DFT results

1. wurtzite-type GaN with zinc substituted on 25% and zirconium on 25% of the cation sites, σ = 0, Ga<sub>24</sub>Zn<sub>12</sub>Zr<sub>12</sub>N<sub>48</sub> SQS (one configuration), homogeneous P reversal, wurtzite → h-BN-like → inverted wurtzite: r2SCAN meta-GGA (remark: the same calculation in r2SCAN+rVV10 missed its lab check; real films switch at far lower fields) forward intrinsic coercive field (maximum-slope estimate from the switching path) 17.6 MV/cm, intrinsic coercive field for backward switching, from the steepest slope of the energy path 18.6 MV/cm
2. wurtzite AlN with 8.33% Ga on the cation sublattice, σ = 0, Al<sub>44</sub>Ga<sub>4</sub>N<sub>48</sub> SQS (one configuration), homogeneous P reversal, wurtzite → h-BN-like → inverted wurtzite: r2SCAN meta-GGA (remark: the same calculation in r2SCAN+rVV10 missed its lab check; real films switch at far lower fields) forward intrinsic coercive field (maximum-slope estimate from the switching path) 35.0 MV/cm, intrinsic coercive field for backward switching, from the steepest slope of the energy path 34.8 MV/cm
3. w-GaN, stress-free, uniform polarization reversal through the layered hexagonal structure: DFT-LDA (remark: the same calculation in r2SCAN+rVV10 missed its lab check; real films switch at far lower fields) forward intrinsic coercive field (maximum-slope estimate from the switching path) 41.2 MV/cm, intrinsic coercive field for backward switching, from the steepest slope of the energy path 41.3 MV/cm
4. polar Pca21 HfO<sub>2</sub> containing 6.25 Al atoms per 100 cation sites and 1.56 compensating vacancies per 100 O sites (dopants successively filling adjacent cation sheets normal to [001]), polarization flipped uniformly in a stress-free Hf<sub>30</sub>Al<sub>2</sub>O<sub>63</sub> cell, polar layers and nonpolar spacers trading roles: DFT-LDA (remark: the same calculation in r2SCAN+rVV10 missed its lab check; another path to the same state is lower; real films switch at far lower fields) forward intrinsic coercive field (maximum-slope estimate from the switching path) 18.9 MV/cm, intrinsic coercive field for backward switching, from the steepest slope of the energy path 14.7 MV/cm
5. Al–Sc co-doped polar o-phase Hf<sub>0.5</sub>Zr<sub>0.5</sub>O<sub>2</sub> (Pca2_1) with Al on 6.25% and Sc on 6.25% of cation sites, compensated by vacancies on 3.12% of O sites, no applied stress, one quasirandom Hf<sub>14</sub>Zr<sub>14</sub>Al<sub>2</sub>Sc<sub>2</sub>O<sub>62</sub> supercell, single-domain homogeneous reversal, Pbcm-mediated, O crossing from one side of the cation planes to the other: DFT-LDA (remark: the same calculation in r2SCAN+rVV10 missed its lab check; a more distorted form of the stress-free polar phase is lower; real films switch at far lower fields) forward intrinsic coercive field (maximum-slope estimate from the switching path) 15.9 MV/cm, intrinsic coercive field for backward switching, from the steepest slope of the energy path 15.6 MV/cm
6. HfO<sub>2</sub> (polar orthorhombic, No. 29) doped with La and Ta on 12.5% and 12.5% of the cation sites respectively, no applied stress, Hf<sub>24</sub>La<sub>4</sub>Ta<sub>4</sub>O<sub>64</sub> quasirandom supercell (one configuration), homogeneous reversal via polar-spacer layer interchange: r²SCAN+rVV10 (remark: this method missed its lab check; the polar phase is strongly distorted; real films switch at far lower fields) forward intrinsic coercive field (maximum-slope estimate from the switching path) 5.9 MV/cm, intrinsic coercive field for backward switching, from the steepest slope of the energy path 7.8 MV/cm
7. polar orthorhombic (Pca21) Hf0.5Zr0.5O2 with S on 3.12% of the anion sites, no applied stress, one quasirandom Hf<sub>16</sub>Zr<sub>16</sub>O<sub>62</sub>S<sub>2</sub> supercell, single-domain homogeneous reversal, Pbcm-mediated, O crossing from one side of the cation planes to the other: r2SCAN meta-GGA (remark: the same calculation in r2SCAN+rVV10 missed its lab check; real films switch at far lower fields) forward intrinsic coercive field (maximum-slope estimate from the switching path) 13.0 MV/cm, intrinsic coercive field for backward switching, from the steepest slope of the energy path 12.8 MV/cm
8. polar orthorhombic (Pca21) Hf0.5Zr0.5O2 with Nb on 6.25% of the cation sites and N on 3.12% of the anion sites, stress-free, one quasi-random Hf15Zr15Nb2O62N2 cell, uniform polarization reversal with oxygen crossing the cation planes, through Pbcm: r²SCAN+rVV10 (remark: this method missed its lab check; real films switch at far lower fields) forward intrinsic coercive field (maximum-slope estimate from the switching path) 15.4 MV/cm, intrinsic coercive field for backward switching, from the steepest slope of the energy path 15.0 MV/cm
9. HfO<sub>2</sub> (polar orthorhombic, No. 29) doped with Sc and Ta on 12.5% and 12.5% of the cation sites respectively, no applied stress, Hf<sub>24</sub>Sc<sub>4</sub>Ta<sub>4</sub>O<sub>64</sub> quasirandom supercell (one configuration), homogeneous reversal via polar-spacer layer interchange: DFT-LDA (remark: the same calculation in r2SCAN+rVV10 missed its lab check; real films switch at far lower fields) forward intrinsic coercive field (maximum-slope estimate from the switching path) 19.2 MV/cm, intrinsic coercive field for backward switching, from the steepest slope of the energy path 18.4 MV/cm
10. La–Ti co-doped polar o-phase Hf<sub>0.5</sub>Zr<sub>0.5</sub>O<sub>2</sub> (Pca2_1) with La on 12.5% and Ti on 6.25% of cation sites, compensated by vacancies on 3.12% of O sites, no applied stress, one quasirandom Hf<sub>13</sub>Zr<sub>13</sub>La<sub>4</sub>Ti<sub>2</sub>O<sub>62</sub> supercell, single-domain homogeneous reversal, Pbcm-mediated, O crossing from one side of the cation planes to the other: r2SCAN meta-GGA (remark: the same calculation in r2SCAN+rVV10 missed its lab check; includes an atom's hop to another site; real films switch at far lower fields) forward intrinsic coercive field (maximum-slope estimate from the switching path) 21.7 MV/cm, intrinsic coercive field for backward switching, from the steepest slope of the energy path 37.0 MV/cm
11. polar Pca2₁ phase of ZrO<sub>2</sub> with 6.25 cat.% Bi and compensating vacancies on 1.56% of O sites, no applied stress, one quasirandom Zr<sub>30</sub>Bi<sub>2</sub>O<sub>63</sub> supercell, single-domain homogeneous reversal, Pbcm-mediated, O crossing from one side of the cation planes to the other: r2SCAN meta-GGA (remark: the same calculation in r2SCAN+rVV10 missed its lab check; real films switch at far lower fields) forward intrinsic coercive field (maximum-slope estimate from the switching path) 15.4 MV/cm, intrinsic coercive field for backward switching, from the steepest slope of the energy path 13.8 MV/cm
12. wurtzite-type AlN with magnesium substituted on 8.33% and titanium on 8.33% of the cation sites, (0001) film with ε<sub>xx</sub> = ε<sub>yy</sub> = -3% in the film plane, one Al<sub>40</sub>Mg<sub>4</sub>Ti<sub>4</sub>N<sub>48</sub> SQS supercell, all dipoles reversed together via the layered hexagonal structure: DFT-LDA (remark: the same calculation in r2SCAN+rVV10 missed its lab check; real films switch at far lower fields) forward intrinsic coercive field (maximum-slope estimate from the switching path) 42.9 MV/cm, intrinsic coercive field for backward switching, from the steepest slope of the energy path 41.8 MV/cm
13. Pca2₁ HfO<sub>2</sub> with 9.38% Ti on the cation sites, fully relaxed, one Hf<sub>29</sub>Ti<sub>3</sub>O<sub>64</sub> SQS, uniform switching through the tetragonal P4_2/nmc structure: DFT-LDA (remark: the same calculation in r2SCAN+rVV10 missed its lab check; the tetragonal structure is distorted; real films switch at far lower fields) forward intrinsic coercive field (maximum-slope estimate from the switching path) 13.5 MV/cm, intrinsic coercive field for backward switching, from the steepest slope of the energy path 19.7 MV/cm
14. polar Pca2₁ phase of ZrO<sub>2</sub> with 3.12 cat.% Ca and compensating vacancies on 1.56% of O sites, (111)-oriented film at -1% epitaxial strain, biaxial, one Zr<sub>31</sub>CaO<sub>63</sub> special quasirandom structure, uniform switching in which polar layers become spacers and vice versa: r2SCAN meta-GGA (remark: the same calculation in r2SCAN+rVV10 missed its lab check; real films switch at far lower fields) forward intrinsic coercive field (maximum-slope estimate from the switching path) 7.4 MV/cm, intrinsic coercive field for backward switching, from the steepest slope of the energy path 5.9 MV/cm
15. polar orthorhombic (Pca21) Hf<sub>0.5</sub>Zr<sub>0.5</sub>O<sub>2</sub>, (111)-oriented film at -2% epitaxial strain, biaxial, one Hf<sub>16</sub>Zr<sub>16</sub>O<sub>64</sub> special quasirandom structure, uniform switching in which polar layers become spacers and vice versa: GGA-PBEsol (remark: the same calculation in r2SCAN+rVV10 missed its lab check; real films switch at far lower fields) forward intrinsic coercive field (maximum-slope estimate from the switching path) 11.5 MV/cm, intrinsic coercive field for backward switching, from the steepest slope of the energy path 11.1 MV/cm
16. polar Pca2₁ phase of ZrO<sub>2</sub> with 6.25 cat.% Gd and compensating vacancies on 1.56% of O sites, (001)-oriented film at -3% epitaxial strain, biaxial, one Zr<sub>30</sub>Gd<sub>2</sub>O<sub>63</sub> special quasirandom structure, uniform switching in which polar layers become spacers and vice versa: GGA-PBEsol (remark: the same calculation in r2SCAN+rVV10 missed its lab check; real films switch at far lower fields) forward intrinsic coercive field (maximum-slope estimate from the switching path) 9.6 MV/cm, intrinsic coercive field for backward switching, from the steepest slope of the energy path 6.2 MV/cm
17. wurtzite-type GaN with calcium substituted on 4.17% and tantalum on 2.08% of the cation sites, σ = 0, Ga<sub>45</sub>Ca<sub>2</sub>TaN<sub>48</sub> SQS (one configuration), homogeneous P reversal, wurtzite → h-BN-like → inverted wurtzite: r2SCAN meta-GGA (remark: the same calculation in r2SCAN+rVV10 missed its lab check; real films switch at far lower fields) forward intrinsic coercive field (maximum-slope estimate from the switching path) 36.8 MV/cm, intrinsic coercive field for backward switching, from the steepest slope of the energy path 36.8 MV/cm
18. Y–Ce co-doped polar o-phase Hf<sub>0.5</sub>Zr<sub>0.5</sub>O<sub>2</sub> (Pca2_1) with Y on 6.25% and Ce on 3.12% of cation sites, compensated by vacancies on 1.56% of O sites, no applied stress, one quasirandom Zr<sub>15</sub>Hf<sub>14</sub>Y<sub>2</sub>CeO<sub>63</sub> supercell, single-domain homogeneous reversal, Pbcm-mediated, O crossing from one side of the cation planes to the other: DFT-LDA (remark: the same calculation in r2SCAN+rVV10 missed its lab check; real films switch at far lower fields) forward intrinsic coercive field (maximum-slope estimate from the switching path) 16.3 MV/cm, intrinsic coercive field for backward switching, from the steepest slope of the energy path 20.1 MV/cm
19. Al–Sc co-doped polar o-phase HfO<sub>2</sub> (Pca2_1) with Al on 3.12% and Sc on 3.12% of cation sites, compensated by vacancies on 1.56% of O sites, no applied stress, one quasirandom Hf<sub>30</sub>AlScO<sub>63</sub> supercell, single-domain homogeneous reversal, Pbcm-mediated, O crossing from one side of the cation planes to the other: GGA-PBEsol (remark: the same calculation in r2SCAN+rVV10 missed its lab check; real films switch at far lower fields) forward intrinsic coercive field (maximum-slope estimate from the switching path) 19.4 MV/cm, intrinsic coercive field for backward switching, from the steepest slope of the energy path 15.3 MV/cm
20. germanium-doped wurtzite GaN (6.25% of the cation sites) with 2.08% compensating cation vacancies, σ = 0, Ga<sub>44</sub>Ge<sub>3</sub>N<sub>48</sub> SQS (one configuration), homogeneous P reversal, wurtzite → h-BN-like → inverted wurtzite: GGA-PBEsol (remark: the same calculation in r2SCAN+rVV10 missed its lab check; real films switch at far lower fields) forward intrinsic coercive field (maximum-slope estimate from the switching path) 37.2 MV/cm, intrinsic coercive field for backward switching, from the steepest slope of the energy path 37.2 MV/cm
21. polar orthorhombic (Pca21) ZrO<sub>2</sub>, coherent (nucleation-free) switching with polar-spacer role reversal, (001) film, -1% biaxial strain: DFT-LDA (remark: the same calculation in r2SCAN+rVV10 missed its lab check; real films switch at far lower fields) forward intrinsic coercive field (maximum-slope estimate from the switching path) 10.7 MV/cm, intrinsic coercive field for backward switching, from the steepest slope of the energy path 10.7 MV/cm
22. Al–Ce co-doped polar o-phase HfO<sub>2</sub> (Pca2_1) with Al on 6.25% and Ce on 3.12% of cation sites, compensated by vacancies on 1.56% of O sites, fully relaxed, one Hf<sub>29</sub>Al<sub>2</sub>CeO<sub>63</sub> SQS, uniform switching through the tetragonal P4_2/nmc structure: DFT-LDA (remark: the same calculation in r2SCAN+rVV10 missed its lab check; the tetragonal structure is distorted; real films switch at far lower fields) forward intrinsic coercive field (maximum-slope estimate from the switching path) 15.5 MV/cm, intrinsic coercive field for backward switching, from the steepest slope of the energy path 11.7 MV/cm
23. polar orthorhombic (Pca21) Hf0.5Zr0.5O2 with Ti on 6.25% of the cation sites, (001) film at 0% biaxial strain, one quasi-random Hf15Zr15Ti2O64 cell, uniform polarization reversal through the tetragonal structure: GGA-PBEsol (remark: the same calculation in r2SCAN+rVV10 missed its lab check; real films switch at far lower fields) forward intrinsic coercive field (maximum-slope estimate from the switching path) 10.8 MV/cm, intrinsic coercive field for backward switching, from the steepest slope of the energy path 14.9 MV/cm
24. polar Pca2₁ phase of Hf<sub>0.5</sub>Zr<sub>0.5</sub>O<sub>2</sub> with 3.12 cat.% Mg and compensating vacancies on 1.56% of O sites, Zr<sub>16</sub>Hf<sub>15</sub>MgO<sub>63</sub> SQS (one configuration), (001) film strained biaxially by -2%, collective polarization reversal, anions crossing the cation planes, Pbcm-mediated: GGA-PBEsol (remark: the same calculation in r2SCAN+rVV10 missed its lab check; real films switch at far lower fields) forward intrinsic coercive field (maximum-slope estimate from the switching path) 18.1 MV/cm, intrinsic coercive field for backward switching, from the steepest slope of the energy path 18.3 MV/cm
25. wurtzite-type AlN with calcium substituted on 25% and hafnium on 25% of the cation sites, σ = 0, Al<sub>24</sub>Ca<sub>12</sub>Hf<sub>12</sub>N<sub>48</sub> SQS (one configuration), homogeneous P reversal, wurtzite → h-BN-like → inverted wurtzite: r2SCAN meta-GGA (remark: the same calculation in r2SCAN+rVV10 missed its lab check; real films switch at far lower fields) forward intrinsic coercive field (maximum-slope estimate from the switching path) 13.8 MV/cm, intrinsic coercive field for backward switching, from the steepest slope of the energy path 13.0 MV/cm
26. wurtzite Al<sub>0.75</sub>Sc<sub>0.25</sub>N with 8.33% La on the cation sublattice, (0001) film with ε<sub>xx</sub> = ε<sub>yy</sub> = 0% in the film plane, one Al<sub>32</sub>Sc<sub>12</sub>La<sub>4</sub>N<sub>48</sub> SQS supercell, all dipoles reversed together via the layered hexagonal structure: DFT-LDA (remark: the same calculation in r2SCAN+rVV10 missed its lab check; real films switch at far lower fields) forward intrinsic coercive field (maximum-slope estimate from the switching path) 26.4 MV/cm, intrinsic coercive field for backward switching, from the steepest slope of the energy path 25.5 MV/cm
27. polar Pca2₁ phase of ZrO<sub>2</sub> with 3.12 cat.% Ba and compensating vacancies on 1.56% of O sites, Zr<sub>31</sub>BaO<sub>63</sub> SQS (one configuration), (111) film strained biaxially by -3%, collective polarization reversal, anions crossing the cation planes, Pbcm-mediated: r2SCAN meta-GGA (remark: the same calculation in r2SCAN+rVV10 missed its lab check; real films switch at far lower fields) forward intrinsic coercive field (maximum-slope estimate from the switching path) 13.2 MV/cm, intrinsic coercive field for backward switching, from the steepest slope of the energy path 15.3 MV/cm
28. Pca2₁ Hf<sub>0.5</sub>Zr<sub>0.5</sub>O<sub>2</sub> with 6.25% Ce on the cation sites, Hf<sub>15</sub>Zr<sub>15</sub>Ce<sub>2</sub>O<sub>64</sub> SQS (one configuration), (001) film strained biaxially by +1%, collective polarization reversal, anions crossing the cation planes, Pbcm-mediated: r2SCAN meta-GGA (remark: the same calculation in r2SCAN+rVV10 missed its lab check; real films switch at far lower fields) forward intrinsic coercive field (maximum-slope estimate from the switching path) 15.9 MV/cm, intrinsic coercive field for backward switching, from the steepest slope of the energy path 15.9 MV/cm
29. Si-doped polar orthorhombic (Pca2_1) HfO<sub>2</sub> with Si on 3.12% of the cation sites and uncompensated vacancies on 1.56% of the O sites, fully relaxed, one Hf<sub>31</sub>SiO<sub>63</sub> SQS, uniform switching through the tetragonal P4_2/nmc structure: GGA-PBEsol (remark: the same calculation in r2SCAN+rVV10 missed its lab check; real films switch at far lower fields) forward intrinsic coercive field (maximum-slope estimate from the switching path) 15.1 MV/cm, intrinsic coercive field for backward switching, from the steepest slope of the energy path 12.2 MV/cm
30. polar Pca2₁ phase of ZrO<sub>2</sub> with 3.12 cat.% Mg and compensating vacancies on 1.56% of O sites, Zr<sub>31</sub>MgO<sub>63</sub> SQS (one configuration), (111) film strained biaxially by +3%, collective polarization reversal, anions crossing the cation planes, Pbcm-mediated: r²SCAN+rVV10 (remark: this method missed its lab check; the polar phase is strongly distorted; real films switch at far lower fields) forward intrinsic coercive field (maximum-slope estimate from the switching path) 15.1 MV/cm, intrinsic coercive field for backward switching, from the steepest slope of the energy path 14.9 MV/cm
31. wurtzite GaN with Sc on 33.3% of the cation sites, (0001) film at -2% biaxial strain, one quasi-random Ga32Sc16N48 cell, uniform polarization reversal through the layered hexagonal structure: GGA-PBEsol (remark: the same calculation in r2SCAN+rVV10 missed its lab check; real films switch at far lower fields) forward intrinsic coercive field (maximum-slope estimate from the switching path) 31.7 MV/cm, intrinsic coercive field for backward switching, from the steepest slope of the energy path 31.8 MV/cm
32. wurtzite AlN with 8.33% B on the cation sublattice, (0001) film with ε<sub>xx</sub> = ε<sub>yy</sub> = -2% in the film plane, one Al<sub>44</sub>B<sub>4</sub>N<sub>48</sub> SQS supercell, all dipoles reversed together via the layered hexagonal structure: r2SCAN meta-GGA (remark: the same calculation in r2SCAN+rVV10 missed its lab check; real films switch at far lower fields) forward intrinsic coercive field (maximum-slope estimate from the switching path) 46.4 MV/cm, intrinsic coercive field for backward switching, from the steepest slope of the energy path 46.7 MV/cm